interstitial O in amorphous InGaZnO4 (cooled at 270 K/ps), at a site where it rests at charge 0 as a peroxide ion, with O bonded to Zn at 1.94 Å, Zn at 1.98 Å, and O bonded to Zn at 1.93 Å, In at 2.15 Å; r²SCAN (remark: a learned potential made the glass; not checked against measurements, and a related check on crystals missed; the RPA puts such levels lower in energy; one site in one model); (0/-2) transition level below the conduction band: 0.58 eV